chromium ruthenium silicide CrRu5Si4 in P4/mmm, #123, (110) facet, film 8.2 angstroms in thickness; DFT-HSE06 (remark: not the ground state; doubtful: it includes the strain energy of another functional's geometry); surface energy: 2.11 J/m²
L12 Pt3Sn in Pm-3m, Ni substituting for Sn, 1 in 8; DFT-PBEsol; substitution energy: 1.87 eV